First-principles data

We ran r2SCAN+rVV10 on the (110) surface of GaAlBi2 (space group I-42d) and found that its specific surface energy is 0.55 J m-2.